| formula | symmetry | theory | result |
|---|---|---|---|
| perovskite RhCaO3 | - | r²SCAN | mean Bader atomic volume of calcium 10.8 Å^3; mean Bader atomic volume of rhodium 10.9 Å^3; mean Bader atomic volume of oxygen 11.5 Å^3 |
| In2Ag3Sr2 | Cmcm, orthorhombic | r²SCAN | mean Bader atomic volume of strontium 21.1 Å^3; mean Bader atomic volume of silver 29.8 Å^3; mean Bader atomic volume of indium 27.4 Å^3 |
| GaNb | Cmcm, orthorhombic | r²SCAN | mean Bader atomic volume of niobium 16.2 Å^3; mean Bader atomic volume of gallium 16.7 Å^3 |
| BaCu6As2 | P4/mmm | r²SCAN | mean Bader atomic volume of barium 26.3 Å^3; mean Bader atomic volume of copper 12.8 Å^3; mean Bader atomic volume of arsenic 24.4 Å^3 |
| Mo2ScBa3O9 | Cm, monoclinic | r2SCAN+U | mean Bader atomic volume of barium 21.4 Å^3; mean Bader atomic volume of scandium 8.3 Å^3; mean Bader atomic volume of molybdenum 9.8 Å^3; mean Bader atomic volume of oxygen 12.7 Å^3 |
| Al4Ga2O9 | P-3c1, trigonal | r²SCAN | mean Bader atomic volume of gallium 6.9 Å^3; mean Bader atomic volume of aluminum 3.2 Å^3; mean Bader atomic volume of oxygen 11.8 Å^3 |
| Ba2MnMoO6 | R-3m | r2SCAN+U | mean Bader atomic volume of barium 22.7 Å^3; mean Bader atomic volume of manganese 9.2 Å^3; mean Bader atomic volume of molybdenum 8.2 Å^3; mean Bader atomic volume of oxygen 13.3 Å^3 |
| Sn2CoCa | Cmcm, orthorhombic | r²SCAN | mean Bader atomic volume of calcium 14.1 Å^3; mean Bader atomic volume of cobalt 17.2 Å^3; mean Bader atomic volume of tin 26.9 Å^3 |
| SrCoZn2Ga | P4/mmm | r²SCAN | mean Bader atomic volume of strontium 19.4 Å^3; mean Bader atomic volume of cobalt 16.0 Å^3; mean Bader atomic volume of zinc 20.6 Å^3; mean Bader atomic volume of gallium 22.4 Å^3 |
| ZnAgCu | P4/nmm, tetragonal | r²SCAN | mean Bader atomic volume of copper 12.3 Å^3; mean Bader atomic volume of silver 17.5 Å^3; mean Bader atomic volume of zinc 12.5 Å^3 |
| Al3CuNi6 | P2_1/m, monoclinic | r²SCAN | mean Bader atomic volume of nickel 14.1 Å^3; mean Bader atomic volume of copper 11.4 Å^3; mean Bader atomic volume of aluminum 5.5 Å^3 |
| Rh3CuCa2O8 | Cm, monoclinic | r2SCAN+U | mean Bader atomic volume of calcium 12.6 Å^3; mean Bader atomic volume of copper 13.2 Å^3; mean Bader atomic volume of rhodium 11.9 Å^3; mean Bader atomic volume of oxygen 12.9 Å^3 |
| Y2LaSrS4 | P2/m, monoclinic | r²SCAN | mean Bader atomic volume of strontium 18.1 Å^3; mean Bader atomic volume of lanthanum 23.1 Å^3; mean Bader atomic volume of yttrium 15.5 Å^3; mean Bader atomic volume of sulfur 28.9 Å^3 |
| MgMn2P2O8 | P1, triclinic | r2SCAN+U | mean Bader atomic volume of magnesium 5.1 Å^3; mean Bader atomic volume of manganese 11.7 Å^3; mean Bader atomic volume of phosphorus 2.8 Å^3; mean Bader atomic volume of oxygen 16.1 Å^3 |
| Mg3K4Cl10 | I4/mmm, tetragonal | r2SCAN+rVV10 | mean Bader atomic volume of potassium 21.9 Å^3; mean Bader atomic volume of magnesium 5.3 Å^3; mean Bader atomic volume of chlorine 31.9 Å^3 |
| ZnCd5Br12 | C2/m, monoclinic | r2SCAN+rVV10 | mean Bader atomic volume of cadmium 16.8 Å^3; mean Bader atomic volume of zinc 11.7 Å^3; mean Bader atomic volume of bromine 34.1 Å^3 |
| CoSrRbH6 | F-43m, cubic | r²SCAN | mean Bader atomic volume of rubidium 23.3 Å^3; mean Bader atomic volume of strontium 20.4 Å^3; mean Bader atomic volume of cobalt 11.1 Å^3; mean Bader atomic volume of hydrogen 10.0 Å^3 |
| Sc2Ge | P4/nmm, tetragonal | r²SCAN | mean Bader atomic volume of scandium 14.3 Å^3; mean Bader atomic volume of germanium 33.3 Å^3 |
| Th3Ge2 | P4/mbm, tetragonal | r²SCAN | mean Bader atomic volume of thorium 27.3 Å^3; mean Bader atomic volume of germanium 25.6 Å^3 |
| FeCr2B2 | P4/mbm, tetragonal | r²SCAN | mean Bader atomic volume of chromium 8.6 Å^3; mean Bader atomic volume of iron 9.9 Å^3; mean Bader atomic volume of boron 8.4 Å^3 |
| Ba3SiI2 | Fddd, orthorhombic | r2SCAN+rVV10 | mean Bader atomic volume of barium 31.9 Å^3; mean Bader atomic volume of silicon 53.3 Å^3; mean Bader atomic volume of iodine 55.6 Å^3 |
| ordered YTe0.25S0.75 | P6_3/mmc, hexagonal | r²SCAN | mean Bader atomic volume of yttrium 15.8 Å^3; mean Bader atomic volume of tellurium 38.0 Å^3; mean Bader atomic volume of sulfur 27.5 Å^3 |
| NpBaLi2F8 | C2, monoclinic | r2SCAN+U | mean Bader atomic volume of lithium 3.2 Å^3; mean Bader atomic volume of barium 23.1 Å^3; mean Bader atomic volume of neptunium 15.3 Å^3; mean Bader atomic volume of fluorine 15.4 Å^3 |
| CuVF6 | P-1 | r²SCAN | mean Bader atomic volume of copper 9.0 Å^3; mean Bader atomic volume of vanadium 6.5 Å^3; mean Bader atomic volume of fluorine 13.6 Å^3 |